DFT results

Task: estimate the DFT-PBEsol result for the (001) surface of beta-SnF2 [P212121] (8.2 Å film).
Answer: average nearest-neighbor distance 2.074 Å, z_max − z_min of the slab's atomic positions 6.903 Å and min. internuclear distance 2.071 Å

Task: estimate the DFT (r2SCAN) result for a (100)-oriented LaCu2Sn2 surface [No. 129] (4.5 Å thick).
Answer: WF 4.12 eV

Measurements on unstrained BaTiO3 (tetragonal perovskite (E2_1), P4mm) find a = 4, c = 4.03 Å.
Q: What does DFT-PBE give for barium titanate [No. 99] (with -2.4% equibiaxial strain applied parallel to (001))?
A: The a is 3.900 Å.

Task: estimate the optB88-vdW result for Al at the Sn position (Al_Sn) (next to 4 Ge) in Sn3CGe2 [No. 156] (1/12 substitution) (remark: doubtful: it includes the strain energy of another functional's geometry).
Answer: energy of substitution -0.53 eV

Task: estimate the HSE06@PBE result for neutral antisite Li on the Si sublattice (Li_Si) in alpha-LiSiNO (32-atom supercell).
Answer: calculated widest gap in the density of states around E_F 4.863 eV, calculated ε(lowest unoccupied) − ε(highest occupied) 1.120 eV, M_tot per cell 3 μB and maximum spin magnetic moment on a single atom 0.376 μB

Q: What does AM05 give for a (100)-oriented Ba2Mn2OSe2F2 surface [No. 139] (4.2 Å thick)?
A: The net magnetic moment μ is 1.11 μ_B/atom.

Task: estimate the RPBE result for MnFe3N [R-3m].
Answer: N(E) within ~0.4 eV of E_F 1.557 states/eV per atom, spin polarization near the Fermi level 11.04 % and maximum spin magnetic moment on a single atom 1.881 μB

Q: What does DFT-PBEsol give for Ca3S2Se [No. 187]?
A: The bulk modulus K is 57 GPa.

Task: estimate the DFT-PBEsol result for a (11-20)-oriented ordered Mg0.5Cd0.5Se surface [No. 156] (10.7 Å thick).
Answer: surface formation energy 0.38 J/m^2

Q: What does DFT (r2SCAN) give for an isolated sheet of SnPbGe6S3Se5 (remark: doubtful: it relaxed to a cell whose proportions differ from the given one's by over 8%)?
A: The average electron effective mass is 0.38 m0.

Q: What does DFT (LDA) give for Pa2SO3 [No. 224]?
A: The N(E) within ~0.4 eV of E_F is 1.223 states/eV per atom.

Q: What does DFT-PBE give for Te at the P position (Te_P) (next to 1 Ga and 3 In) in In2GaAlP4 [No. 160] (doped with 25% tellurium)?
A: The a is 4.088 Å, the lattice parameter c is 43.29 Å, the average bond length at the dopant site (4 nearest neighbors) is 2.876 Å and the per-atom volume change ΔV/V_0 is 10.75 %.